amorphous SiO<sub>2</sub> with 4.1 OH/nm², reaction O-H* + Si2Cl6 → O-Si(SiCl3)Cl2* + HCl at a full inhibitor layer of (dimethylamino)trimethylsilane (bound by SiMe3(NMe2) + H* → SiC3H9* + C2H7N; 2.8 per nm²), less one molecule per cell,, 1.45 nm² surface unit cell, gas-phase pressure of 10 Pa
functional: transition-state theory on HSE06-D3(BJ)//r²SCAN+rVV10
remark: not checked against measurements; one patch of a glass that a learned potential made; the slab has a lower form; with estimated vibrations
Arrhenius activation energy at 400 °C, relative to the adsorbed state: 1.23 eV
log k (base 10, k in s⁻¹) for the surface reaction from the adsorbed state at 400 °C: 2.5
common logarithm of the rate coefficient for the reverse process (per second) at 400 °C: 4.7
log10 of the reactive uptake coefficient at 400 °C: -10.3